When GeCH₃F₃ (space group R3m) is calculated with rev-vdW-DF2, the formation energy is -1.27 eV per atom.
When U₂GeN₂ (space group P-3m1) is calculated with GGA-PBE, the formation energy is -1.02 eV per atom.